- Ti4MnIn2Ga [Pmmm]: r²SCAN magnetization M 0.00 μB/atom
- Zn$_{2}$TcO$_{4}$ [C222$_{1}$, no. 20]: r²SCAN magnetization M 0.00 μB/atom
- AuIn$_{2}$GaO$_{5}$ [P$\bar{6}$m2, no. 187]: r²SCAN magnetization M 0.00 μB/atom
- Ta$_{3}$Ni$_{2}$Ga [C2/m, no. 12]: r²SCAN (remark: the magnetic order is undecided) magnetization M 0.07 μB/atom
- Pd$_{2}$SnRuTe$_{6}$ [P2/m, no. 10]: r2SCAN+rVV10 magnetization M 0.00 μB/atom
- LiInSe$_{2}$ [R$\bar{3}$m, no. 166]: r2SCAN+rVV10 magnetization M 0.00 μB/atom
- CuAl$_{3}$O$_{6}$ [Pc, no. 7]: r²SCAN magnetization M 0.00 μB/atom
- Y2PtP2S [C2/m]: r2SCAN+rVV10 magnetization M 0.00 μB/atom
- SrZnTe2 [P212121]: r²SCAN magnetization M 0.00 μB/atom
- VZnC [P-3]: r²SCAN magnetization M 0.00 μB/atom
- SiS [C2/c, no. 15]: r2SCAN+rVV10 magnetization M 0.00 μB/atom
- SnReCl$_{6}$ [P$\bar{3}$, no. 147]: r2SCAN+rVV10 magnetization M 0.00 μB/atom
- Sr$_{4}$SnO$_{5}$ [Cm, no. 8]: r²SCAN magnetization M 0.00 μB/atom
- YCoIn$_{2}$ [Pmma, no. 51]: r²SCAN (remark: the magnetic order is undecided) magnetization M 0.44 μB/atom
- Cd2BeTe3 [Cmc21]: r2SCAN+rVV10 magnetization M 0.00 μB/atom
- Ba$_{3}$TiN$_{3}$ [P6$_{3}$/m, no. 176]: r²SCAN (remark: the magnetic order is undecided) magnetization M 0.08 μB/atom
- Y2Zn2Se5 [P-4m2]: r2SCAN+rVV10 magnetization M 0.00 μB/atom
- Co$_{2}$Au$_{2}$O$_{5}$ [C2/m, no. 12]: r2SCAN+U magnetization M 0.02 μB/atom
- PdTe [P2$_{1}$/c, no. 14]: r2SCAN+rVV10 magnetization M 0.00 μB/atom
- La3Mg4Sb5O21 [C2]: r2SCAN+U magnetization M 0.00 μB/atom
- GeSb$_{2}$O$_{7}$ [C2/c, no. 15]: r2SCAN+rVV10 magnetization M 0.00 μB/atom
- Ba2Bi2O7 [Imma]: r2SCAN+rVV10 magnetization M 0.00 μB/atom
- Mo3CrC3 [Pmm2]: r²SCAN magnetization M 0.01 μB/atom
- CuGaP [P$\bar{3}$m1, no. 164]: r2SCAN+rVV10 magnetization M 0.00 μB/atom
- NO$_{2}$ [P1, no. 1]: rev-vdW-DF2 magnetization M 0.00 μB/atom
- Al$_{2}$TaO$_{5}$ [R$\bar{3}$m, no. 166]: r²SCAN (remark: the magnetic order is undecided) magnetization M 0.04 μB/atom
- WRuIr2Pt [P21/m]: r²SCAN (remark: the magnetic order is undecided) magnetization M 0.00 μB/atom
- Sr$_{2}$LaSi [P4/nmm, no. 129]: r²SCAN (remark: the magnetic order is undecided) magnetization M 0.15 μB/atom
- CaBi2TeSe3 [P2/m]: r²SCAN magnetization M 0.00 μB/atom
- K$_{4}$ScTi$_{3}$Te$_{8}$ [R$\bar{3}$m, no. 166]: r²SCAN (remark: the magnetic order is undecided) magnetization M 0.19 μB/atom
- Ag$_{4}$Mn$_{3}$V$_{5}$S$_{16}$ [P1, no. 1]: r2SCAN+rVV10 magnetization M 0.64 μB/atom
- Si$_{3}$BP$_{5}$ [Cm, no. 8]: r2SCAN+rVV10 magnetization M 0.00 μB/atom